Simulation summary

[DFT (PBEsol)] Sc6CoTe2 (space group P-62m, hexagonal): DOS near EF (about ±0.4 eV) = 1.094 states/eV per atom
[r²SCAN+D3(BJ)-ATM] NbVN2 (space group P-6m2, hexagonal): DOS near EF (about ±0.4 eV) = 0.313 states/eV per atom
[HISS] HfMoCr4 (space group F-43m, cubic), Ta substituting for Hf (Ta_Hf), 1 in 4: DOS near EF (about ±0.4 eV) = 0.573 states/eV per atom
[DFT (LDA)] AlSbSe4 (space group C2/m, monoclinic), neutral Sb-on-Se antisite defect (Sb_Se) (next to 1 Al and 2 Sb), 36-atom cell: DOS near EF (about ±0.4 eV) = 0.371 states/eV per atom